Ga3PdSr in Cmcm, orthorhombic by DFT (r2SCAN) -> share of sunlight that a flat surface absorbs 38 %, plasmonic quality −ε1/ε2 at 633 nm 0.44, reflectance at 633 nm 64 %, transmittance of daylight through a film 10 nm thick 27 %, contrast of the reflectance between polarisations at 633 nm 8 points, mean ε2 of the transitions between bands from 800 to 2500 nm 42.1
Ba3CrN3 in P63/m, wavelength: 633, thickness: 10 by r2SCAN+rVV10 -> share of sunlight that a flat surface absorbs 75 %, share of daylight that a film 10 nm thick passes 59 %, width of the hyperbolic range of photon energy 0.34 eV
AuCs2 in I4/mmm, tetragonal by r2SCAN+rVV10 -> share of sunlight that a flat surface absorbs 71 %, plasmonic quality −ε1/ε2 at 1064 nm 0.45, reflectance at 1064 nm 52 %, transmittance of daylight through a film 10 nm thick 92 %, contrast of the reflectance between polarisations at 1064 nm 15 points
NiBe5B2 in I4/mcm by DFT (r2SCAN) -> share of sunlight that a flat surface absorbs 34 %, plasmonic quality −ε1/ε2 at 633 nm 0.43, reflectance at 633 nm 60 %, transmittance of daylight through a film 10 nm thick 30 %, contrast of the reflectance between polarisations at 633 nm 3 points, ratio of the second-greatest to the greatest of the three principal plasma energies 1
AlB2-type CaGa2 in P6/mmm by DFT (r2SCAN) -> share of sunlight that a flat surface absorbs 50 %, plasmonic quality −ε1/ε2 at 555 nm 0.44, reflectance at 555 nm 55 %, transmittance of daylight through a film 10 nm thick 29 %, contrast of the reflectance between polarisations at 555 nm 25 points, ratio of the second-greatest to the greatest of the three principal plasma energies 1
CIn2Pb5Zr2 in R-3m, rhombohedral by DFT (r2SCAN) -> share of sunlight that a flat surface absorbs 26 %, plasmonic quality −ε1/ε2 at 532 nm 0.55, reflectance at 532 nm 68 %, transmittance of daylight through a film 10 nm thick 15 %
Ga2Li2Pt in R-3m, rhombohedral by DFT (r2SCAN) -> share of sunlight that a flat surface absorbs 33 %, plasmonic quality −ε1/ε2 at 633 nm 0.57, reflectance at 633 nm 61 %, transmittance of daylight through a film 10 nm thick 36 %, contrast of the reflectance between polarisations at 633 nm 14 points, ratio of the second-greatest to the greatest of the three principal plasma energies 1
CuGaSr in P-6m2, hexagonal by DFT (r2SCAN) -> share of sunlight that a flat surface absorbs 28 %, plasmonic quality −ε1/ε2 at 555 nm 1.95, reflectance at 555 nm 63 %, transmittance of daylight through a film 10 nm thick 56 %, contrast of the reflectance between polarisations at 555 nm 66 points, ratio of the second-greatest to the greatest of the three principal plasma energies 1
Pt3Sr4 in P4/mmm, tetragonal by DFT (r2SCAN) -> share of sunlight that a flat surface absorbs 45 %, plasmonic quality −ε1/ε2 at 633 nm 0.67, reflectance at 633 nm 62 %, transmittance of daylight through a film 10 nm thick 43 %
Li2CuSn2 in I41/amd by DFT (r2SCAN) -> share of sunlight that a flat surface absorbs 43 %, plasmonic quality −ε1/ε2 at 633 nm 0.00, reflectance at 633 nm 27 %, transmittance of daylight through a film 10 nm thick 43 %, contrast of the reflectance between polarisations at 633 nm 4 points, ratio of the second-greatest to the greatest of the three principal plasma energies 1
InS2Ta in P63/mmc, hexagonal by r2SCAN+rVV10 -> share of sunlight that a flat surface absorbs 57 %, plasmonic quality −ε1/ε2 at 633 nm 0.00, reflectance at 633 nm 34 %, transmittance of daylight through a film 10 nm thick 45 %, contrast of the reflectance between polarisations at 633 nm 12 points, ratio of the second-greatest to the greatest of the three principal plasma energies 1
I in Cmcm, orthorhombic by r2SCAN+rVV10 -> share of sunlight that a flat surface absorbs 54 %, plasmonic quality −ε1/ε2 at 633 nm 11.60, reflectance at 633 nm 35 %
LiPtBi in F-43m by DFT (r2SCAN) -> share of sunlight that a flat surface absorbs 32 %, plasmonic quality −ε1/ε2 at 633 nm 1.84, reflectance at 633 nm 77 %, transmittance of daylight through a film 10 nm thick 56 %, contrast of the reflectance between polarisations at 633 nm 0 points
Al2Li6Sn in P-3m1, trigonal by DFT (r2SCAN) -> share of sunlight that a flat surface absorbs 48 %, plasmonic quality −ε1/ε2 at 800 nm 0.07, reflectance at 800 nm 48 %, transmittance of daylight through a film 10 nm thick 29 %, contrast of the reflectance between polarisations at 800 nm 26 points, ratio of the second-greatest to the greatest of the three principal plasma energies 1
CaGa2Ge2Zn4 in P4/mmm, tetragonal by DFT (r2SCAN) -> share of sunlight that a flat surface absorbs 28 %, plasmonic quality −ε1/ε2 at 633 nm 0.42, reflectance at 633 nm 66 %, transmittance of daylight through a film 10 nm thick 14 %
CaMgPd2 in Fm-3m, cubic by DFT (r2SCAN) -> share of sunlight that a flat surface absorbs 25 %, plasmonic quality −ε1/ε2 at 633 nm 0.97, reflectance at 633 nm 65 %, transmittance of daylight through a film 10 nm thick 47 %, contrast of the reflectance between polarisations at 633 nm 0 points, mean ε2 of the transitions between bands from 800 to 2500 nm 14.3
CaGe4LuNi2 in Amm2, orthorhombic by DFT (r2SCAN) -> share of sunlight that a flat surface absorbs 46 %, plasmonic quality −ε1/ε2 at 633 nm 0.00, reflectance at 633 nm 42 %, transmittance of daylight through a film 10 nm thick 32 %, contrast of the reflectance between polarisations at 633 nm 1 points, mean ε2 of the transitions between bands from 800 to 2500 nm 24.8
BSc2 in R-3m, rhombohedral by DFT (r2SCAN) -> share of sunlight that a flat surface absorbs 49 %, plasmonic quality −ε1/ε2 at 633 nm 0.13, reflectance at 633 nm 49 %, contrast of the reflectance between polarisations at 633 nm 6 points, ratio of the second-greatest to the greatest of the three principal plasma energies 1
GeMgPt in F-43m, cubic by DFT (r2SCAN) -> share of sunlight that a flat surface absorbs 25 %, plasmonic quality −ε1/ε2 at 633 nm 2.56, reflectance at 633 nm 83 %, transmittance of daylight through a film 10 nm thick 58 %
Li2PdPt in R3m by DFT (r2SCAN) -> share of sunlight that a flat surface absorbs 37 %, plasmonic quality −ε1/ε2 at 800 nm 1.31, reflectance at 800 nm 62 %, transmittance of daylight through a film 10 nm thick 50 %, contrast of the reflectance between polarisations at 800 nm 60 points, ratio of the second-greatest to the greatest of the three principal plasma energies 1
BaBiSn2 in P4/mmm, tetragonal by DFT (r2SCAN) -> share of sunlight that a flat surface absorbs 23 %, plasmonic quality −ε1/ε2 at 800 nm 0.83, reflectance at 800 nm 78 %, transmittance of daylight through a film 10 nm thick 25 %, contrast of the reflectance between polarisations at 800 nm 1 points
Sc2InC in P63/mmc by r2SCAN+rVV10 -> share of sunlight that a flat surface absorbs 47 %, plasmonic quality −ε1/ε2 at 633 nm 0.01, reflectance at 633 nm 53 %, transmittance of daylight through a film 10 nm thick 38 %, contrast of the reflectance between polarisations at 633 nm 18 points
PbPo6Te2 in R-3, rhombohedral by DFT (r2SCAN) -> share of sunlight that a flat surface absorbs 8 %, plasmonic quality −ε1/ε2 at 350 nm 4.84, reflectance at 350 nm 87 %, transmittance of daylight through a film 10 nm thick 28 %, contrast of the reflectance between polarisations at 350 nm 3 points, ratio of the second-greatest to the greatest of the three principal plasma energies 0.86
CaGe4Sb3Te2 in R-3m by DFT (r2SCAN) -> share of sunlight that a flat surface absorbs 27 %, plasmonic quality −ε1/ε2 at 532 nm 0.81, reflectance at 532 nm 74 %, transmittance of daylight through a film 10 nm thick 11 %, contrast of the reflectance between polarisations at 532 nm 6 points
BiMgPt in F-43m, cubic by r2SCAN+rVV10 -> share of sunlight that a flat surface absorbs 45 %, mean absorption of a small sphere in water from 400 to 700 nm 15.7 μm² per μm³
Ag44O15 in P2/m by DFT (r2SCAN) -> share of sunlight that a flat surface absorbs 60 %, transmittance of daylight through a film 200 nm thick 0.0 %, ratio of the second-greatest to the greatest of the three principal plasma energies 0.68, reflectance at 555 nm 38 %, plasmonic quality −ε1/ε2 at 555 nm 0.00, contrast of the reflectance between polarisations at 555 nm 2 points
Lu2PdPt in Fm-3m, cubic by DFT (r2SCAN) -> share of sunlight that a flat surface absorbs 33 %, plasmonic quality −ε1/ε2 at 633 nm 1.07, reflectance at 633 nm 65 %, transmittance of daylight through a film 10 nm thick 54 %, contrast of the reflectance between polarisations at 633 nm 0 points, mean ε2 of the transitions between bands from 800 to 2500 nm 20.2
TeW in P63/m, hexagonal by r2SCAN+rVV10 -> share of sunlight that a flat surface absorbs 63 %, plasmonic quality −ε1/ε2 at 633 nm 0.00, reflectance at 633 nm 38 %
Cu7Pt in Fm-3m, cubic by r2SCAN+rVV10 -> share of sunlight that a flat surface absorbs 27 %
CaCdLi in Imm2, orthorhombic by DFT (r2SCAN) -> share of sunlight that a flat surface absorbs 23 %, plasmonic quality −ε1/ε2 at 633 nm 2.12, reflectance at 633 nm 81 %, transmittance of daylight through a film 10 nm thick 52 %, contrast of the reflectance between polarisations at 633 nm 6 points, ratio of the second-greatest to the greatest of the three principal plasma energies 0.92
AgAlMg in Amm2, orthorhombic by DFT (r2SCAN) -> share of sunlight that a flat surface absorbs 24 %, plasmonic quality −ε1/ε2 at 300 nm 1.71, reflectance at 300 nm 73 %, transmittance of daylight through a film 10 nm thick 16 %, contrast of the reflectance between polarisations at 300 nm 5 points, ratio of the second-greatest to the greatest of the three principal plasma energies 0.96